Simulation summary

An O atom (bonded to 2 In, 1 Ga and 1 Zn; 3.44 Å from the defect) at interstitial H (charge -1; as a hydroxyl; nearest metals Ga at 2.3 Å, Zn at 2.6 Å, Ga at 2.7 Å, Ga at 3.0 Å and In at 3.6 Å) in amorphous InGaZnO<sub>4</sub> with a low mass density of 5.24 g cm⁻³ was studied in r2SCAN (remark: such values missed their lab check; a learned potential made the glass; metals trap two of the electrons, and in HSE06 such forms are almost never as stable as charge +1), where its ¹⁷O quadrupole coupling constant (C_Q) equals -2.62 MHz and its EFG asymmetry parameter η equals 0.57.
Within RPBE//rev-vdW-DF2, the loss of one H atom from adsorbed CH<sub>3</sub>C(CH)CHC(CH)CH<sub>3</sub> to the Ru(10-15) surface, leaving CH<sub>3</sub>C(C)CHC(CH)CH<sub>3</sub>* and H* is found to have an energy barrier for the surface reaction from the adsorbed initial state of 0.34 eV.
Within r²SCAN+rVV10, pseudomorphic Mo on Nb(110) is found to have an ε = (a<sub>∥</sub> − a<sub>0</sub>)/a<sub>0</sub>, with a<sub>0</sub> from the film's own bcc (110) of 4.8 %.
Within HSE06 (partly with r²SCAN force constants) + T-matrix and Boltzmann transport, interstitial O in wurtzite GaN in P63mc (charge -2, no free-carrier scattering, averaged over directions) (remark: the same calculation in r2SCAN missed its lab check on dopants that give free carriers; the defect's scattering is probably a little low) is found to have a defect density threshold for 10% suppression of κ<sub>ph</sub> at T = 300 K of 5.2e+18 per cm³ and a defect density threshold for 50% suppression of κ<sub>ph</sub> at T = 300 K of 6.7e+19 per cm³.
Within rev-vdW-DF2, interstitial O in the Cu(111) subsurface (least strongly bound atom of the O adlayer (5.9 nm⁻², 3 per cell), lowest-energy site at a depth of up to 2.15 Å, other adatoms remaining on the surface) (remark: a host atom moved far off its site) is found to have an O vib. freq. (fixed host, min. of 3 modes) of 202 1/cm, a middle of three vibrational eigenfrequencies with only the O atom free to move of 317 1/cm and a vibrational wavenumber of O in the frozen host (highest of its three modes) of 369 1/cm.
Tetrakis(dimethylamido)hafnium adsorbed on a full inhibitor layer of methanesulfonic acid (bound by MeSO3H + NH2* → CH3SO3* + NH3; 3.4 per nm²) on a-Si<sub>3</sub>N<sub>4</sub> surface bearing 4.3 NH<sub>2</sub> groups and 4.3 NH groups per nm² (surface cell area 1.16 nm²) was studied in optB88-vdW//r²SCAN+rVV10 (remark: not checked against measurements; one patch of a glass that a learned potential made; the slab has a lower form), where its energy of molecular adsorption, with negative values meaning bound equals -1.02 eV.
Within HSE06, interstitial Mo in diamond cubic Si in Fd-3m (remark: a lower state may be missing; this method missed its lab check on levels) is found to have an emission bandwidth at 300 K for electron capture by a center of charge +1 of 0.17 eV.
Ta(HN(CH<sub>3</sub>)<sub>2</sub>)(NH<sub>2</sub>)* dissociation to Ta(NH<sub>2</sub>)* + HN(CH<sub>3</sub>)<sub>2</sub>* on ε-TaN(10-11) (N-terminated) was studied in r²SCAN+rVV10//rev-vdW-DF2 (remark: this method puts whole depositions too far uphill), where its ΔE of reaction with adsorbates at infinite separation equals -0.23 eV.
a Ge2O≡Si• center near the interface of HfO<sub>2</sub>/SiO<sub>2</sub> with Si<sub>0.75</sub>Ge<sub>0.25</sub>(001) coherently strained to Si (0.4 Å into the Si0.75Ge0.25 from interface 4, the lower (001) face of Si0.75Ge0.25 against SiO2, total charge +1, reaction: Si-H + H on an anion → bare Si + H2) was studied in HSE06 (remark: one path at one site in one model; the reactants have a lower arrangement; this method missed its lab check), where its E(initial) − E(neutral DB) − E(H<sub>2</sub>, gas) − E(hole at Si<sub>0.75</sub>Ge<sub>0.25</sub> VBM) equals -0.39 eV.
Within r2SCAN, an O atom (neighbours Zn at 1.97 Å (which has 4 O), Zn at 2.03 Å (4 O), Zn at 2.15 Å (4 O), In at 2.19 Å (4 O); 3.52 Å from the defect) at an O vacancy (charge +1; the missing O was bonded to 2 In and 1 Zn; nearest metals Zn at 1.8 Å, In at 2.2 Å, In at 2.3 Å, Zn at 3.2 Å and Zn at 3.3 Å) in amorphous In-Zn oxide (In:Zn = 1:3) (remark: not checked against measurements; a learned potential made the glass; it may ionize in a larger cell; this form is never the stable one in HSE06) is found to have a ¹⁷O a<sub>iso</sub> of -41.4 MHz, a smallest-magnitude principal component of the oxygen-17 hyperfine interaction of -30.8 MHz, a principal ¹⁷O hyperfine coupling constant of intermediate magnitude of -31.2 MHz and an oxygen-17 principal hyperfine parameter A of largest magnitude of -62.1 MHz.
the reaction Ti(CH3CH(CH3)O)3(CH3C(CH3)O)* → Ti(CH3CH(CH3)O)3* + CH3C(CH3)O* on Si-terminated C54-TiSi2(111) was studied in rev-vdW-DF2 (remark: this method puts whole depositions too far uphill), where its ΔE of reaction with adsorbates at infinite separation equals -0.27 eV.
An In atom (bonded to 6 O at 2.12 to 2.28 Å) in amorphous phase of In-Ga-Zn-O with 3:1:1 cation stoichiometry (defect-free, melt-quenched sample 4) was studied in r²SCAN with semicore states (remark: such values missed their lab check, which had only other elements; a learned potential made the glass), where its ¹¹⁵In C_Q equals 165 MHz.
Al on the Ta site in B-Ta<sub>2</sub>O<sub>5</sub> was studied in HSE06 (remark: a charge may not be stable), where its emission bandwidth at 300 K for electron capture by a center of charge -1 equals 0.84 eV.
the gas-phase dissociation W(iPr)F5 → WF5 + iPr was studied in r²SCAN-D4//ωB97X-D3(BJ) (remark: not checked against measurements), where its bond dissociation energy at 0 K equals 1.98 eV.
H3PO4-promoted Si–N hydrolysis of the silicon nitride model cluster Si(NH2)3-NHSi(OH)3 in water (3 further explicit waters, etchant at 1 mol/L, associative path) was studied in PBE0-D3(BJ)/SMD//B3LYP-D4 (remark: this method missed its lab check), where its Gibbs free energy change ΔG from the free reactants to the 7th intermediate (adduct) at 25 °C equals -75.2 kJ mol⁻¹, its Gibbs energy of the eighth transition state relative to the separated reactants (H transfer, 25 °C) equals -59.1 kJ/mol, its Gibbs energy of the eighth intermediate relative to the separated reactants (adduct, 25 °C) equals -57.3 kJ/mol, its Gibbs energy of the ninth transition state relative to the separated reactants (H transfer, 25 °C) equals -46.3 kJ/mol, its Gibbs energy of the ninth intermediate relative to the separated reactants (adduct, 25 °C) equals -47.8 kJ/mol and its Gibbs energy of the tenth transition state relative to the separated reactants (Si-N breaks, 25 °C) equals -27.0 kJ/mol.
the gas-phase reaction HfCl3(OEt) → HfCl2(OEt) + Cl was studied in a collision-limit estimate on ωB97M-V//PBE0-D3(BJ) (remark: not checked against measurements), where its common logarithm of an upper bound on the high-pressure-limit rate constant in s⁻¹ at 200 °C equals -38.9, its common logarithm of an upper bound on the high-pressure-limit rate constant in s⁻¹ at 300 °C equals -29.1 and its common logarithm of an upper bound on the high-pressure-limit rate constant in s⁻¹ at 400 °C equals -22.2.
Within harmonic transition-state theory on optB88-vdW//rev-vdW-DF2, the reaction MoCp(NO)* → Mo(NO)* + (Cp)* on Mo(111) (remark: the same calculation in rev-vdW-DF2 missed its lab check on barriers; a reactant or product has no intact minimum) is found to have a log10 of the reverse rate constant in s⁻¹ at 300 °C, per site at unit coverages of 7.9.
the gas-phase dissociation HfF4(OH2)⁺ (in loosely held pieces) → HfF4⁺ + H2O was studied in ωB97M-V//ωB97X-D3(BJ) (remark: not checked against measurements; DFT may falsely share the charge between the ion's pieces), where its D(0 K) equals 2.84 eV.
Within dielectric-dependent range-separated hybrid r²SCAN, gallium atom replacing tungsten in a free-standing 2H-WSe<sub>2</sub> monolayer (remark: such values missed their lab check) is found to have a (2-/1-) double acceptor level above the valence band of 2.26 eV, a (2-/1-) double acceptor level below the conduction band of 0.32 eV and a Fermi-level position of the -1/-2 charge-state transition, with the vacuum level as zero of -3.51 eV.
Within harmonic transition-state theory on rev-vdW-DF2, BHOC(CH<sub>3</sub>)(CHC(CH<sub>3</sub>)(O))* → BOC(CH<sub>3</sub>)(CHC(CH<sub>3</sub>)(O))* + H* on Rh(211) (remark: this method missed its lab check on barriers; a bond is so stretched that an adsorbate may be little more than its pieces) is found to have a log10 of the forward rate constant in s⁻¹ at 200 °C of 12.8, a log10 of the forward rate constant in s⁻¹ at 300 °C of 12.8 and a log10 of the forward rate constant in s⁻¹ at 400 °C of 12.8.
Within B3LYP-D4/C-PCM with no outer waters, [Ni(C<sub>6</sub>H<sub>5</sub>O<sub>7</sub>)(H<sub>2</sub>O)<sub>3</sub>]- (solvent: water) (octahedral, triplet, ligand bound by 1 alcohol OH and 2 carboxyl O, protonated at coordinated alcohol O; ligand, in any protonation state: citrate) is found to have an O–H bond length for the most positively charged H of 0.971 angstrom, a zero-point energy of 502.6 kJ mol⁻¹ and a coordination number of nickel of 6.
Within r²SCAN+rVV10, a slab model of the orthorhombic Pca21 HfO<sub>2</sub> (111) surface (free-standing, 3 cation layers) (polarization along the c axis, (1×2) surface cell, 1 O²⁻ added to the positive side and 1 removed from the negative side per 90 Å²) (remark: not checked against measurements) is found to have a surface energy per unit area (mean of both faces) of 1.69 J/m², an energy above the bulk monoclinic (P21/c) polymorph of 832.3 meV per cation, a ΔE<sub>bulk</sub> of the parent phase relative to the m-phase (P21/c) of 44.8 meV per cation, an energy of the modified slab minus that of the bare slab, per pair of charges added to the faces of 0.070 eV, a vacuum level difference between the polar faces (positive minus negative) of 0.21 eV and an ionization energy shift with respect to the bare film (referenced to the bulk band edge, average of both faces) of -0.04 eV.
the 180° domain wall on (100) in tetragonal PbTi0.833Zr0.167O3 (one random arrangement of 180 sites) was studied in LDA on r²SCAN+rVV10 geometries (remark: not checked against measurements; the walls aren't all flat; may not be converged with the cell's length), where its mean ΔE<sub>DW</sub>,mig (flat wall, single step) equals 84 mJ/m².
Within optB88-vdW//rev-vdW-DF2, the surface reaction CH<sub>2</sub>CCH_ads → CH<sub>2</sub>C_ads + CH_ads over Co(0001) (remark: the same calculation in rev-vdW-DF2 missed its lab check) is found to have an energy barrier for the surface reaction from the adsorbed initial state of 1.03 eV.
An O atom (neighbours Zn at 1.97 Å (which has 4 O), In at 2.05 Å (4 O), In at 2.06 Å (5 O); 2.92 Å from the defect) at an O vacancy holding one H (charge 0; as H on metal; the missing O was bonded to 2 In and 1 Zn; nearest metals Zn at 1.8 Å, In at 2.1 Å, In at 2.3 Å, In at 3.4 Å and Zn at 3.4 Å) in amorphous In-Ga-Zn oxide (In:Ga:Zn = 2:1:3) was studied in LAK on r²SCAN geometries (remark: a learned potential made the glass; it may ionize in a larger cell; this form is never the stable one in HSE06), where its s-projected atomic spin population (PAW sphere) equals 0.005 electrons and its p spin population ρ<sub>p</sub> inside the atom's PAW sphere equals 0.067 electrons.
Within ωB97X-D3(BJ), gaseous La(OH) (name: hydroxolanthanum) is found to have a charge on the La atom from Hirshfeld population analysis (HPA) of 0.28 e and a Hirshfeld (stockholder) charge of coordinated OH of -0.29 e.
Within r²SCAN + T-matrix and Boltzmann transport, a vacancy on Al's site in B3 AlAs (defects of charge -3 at 1×10²⁰ cm⁻³, 300 K, single-mode relaxation time approximation, no scattering by free electrons or holes) (remark: this method missed its lab check on dopants that give free carriers; the defect's scattering is probably a little low; the change in the bonds probably reaches beyond the atoms calculated; a lower structure may have been missed; this charge state may not be the stable one) is found to have a phonon frequency at 50% cumulative lattice thermal conductivity of 1.5 THz and a mean free path below which phonons carry 50% of the heat of 340 nm.
Within rev-vdW-DF2, the reaction Ir(acac)3* → Ir(CH3C(O)CC(CH3)O)(acac)2* + H* on Ir(111) precovered with 3.7 NH per nm² (1.61 nm² cell, acac: acetylacetonate) (remark: this method missed its lab check on clean surfaces' barriers; the layer rearranges into a higher form than its reference, and a lower one may exist; the search may have missed a lower arrangement of the layer) is found to have an energy barrier for the surface reaction from the adsorbed initial state of 0.58 eV.
Within harmonic transition-state theory on rev-vdW-DF2, the NiSi(111) surface reaction SiI<sub>2</sub>N(C(CH<sub>3</sub>)(NCH(CH<sub>3</sub>)<sub>2</sub>))(CH(CH<sub>3</sub>)<sub>2</sub>) → SiIN(C(CH<sub>3</sub>)(NCH(CH<sub>3</sub>)<sub>2</sub>))(CH(CH<sub>3</sub>)<sub>2</sub>) + I (Ni/Si termination, all species adsorbed) (remark: this method missed its lab check on barriers; the saddle has no imaginary mode on a rigid slab; close to its periodic image, so may depend on the cell's size) is found to have a log10 of the forward rate constant in s⁻¹ at 200 °C of 11.5, a log10 of the forward rate constant in s⁻¹ at 300 °C of 11.7 and a log10 of the forward rate constant in s⁻¹ at 400 °C of 11.8.
Within HSE06, a Si dangling bond (backed by three Si, a centre of the Pb family) near the interface of SiO<sub>2</sub> on Si<sub>0.75</sub>Ge<sub>0.25</sub>(110) pseudomorphic to Si (in the Si<sub>0.75</sub>Ge<sub>0.25</sub>, 1.0 Å away from interface 1) (remark: one site in one model; this method failed its lab check on Si and SiC) is found to have an effective correlation energy U for defect charge q = 0 of 0.80 eV.
Within LAK on r²SCAN geometries, heavily doped InGaZnO<sub>4</sub> (R3m) in which 3.1×10²¹ zirconium atoms per cm³ replace 25% of the indium atoms (Ga and Zn on separate crystal planes, periodically arranged neutral dopants, cell fixed to the undoped r2SCAN one, spin-orbit interaction omitted) (remark: not checked against measurements) is found to have a doped-to-undoped band velocity ratio at the Fermi surface, corrected for supercell band folding of 0.86, a band-unfolding weight on the Fermi surface of 81 %, a proportion of the band's wavefunction weight on Zr sites at E = E<sub>F</sub> of 9.3 % and a site-projected band weight at the Fermi surface (replaced atom, before doping) of 5.9 %.
An In atom (neighbours O at 2.06, 2.14 and 2.17 Å; H at 1.78 and 2.20 Å; nearest metal In at 3.35 Å; 1.78 Å from the defect) at an O vacancy holding two H (charge 0; as two H on metals; the missing O was bonded to 4 In; nearest metals In at 2.0 Å, In at 2.1 Å, In at 2.9 Å, In at 3.2 Å and In at 3.6 Å) in amorphous In2O3 was studied in r2SCAN (remark: such values missed their lab check, which had only other elements; a learned potential made the glass; the structure isn't a minimum in HSE06), where its ¹¹⁵In C_Q equals 209 MHz and its EFG asymmetry parameter η equals 0.68.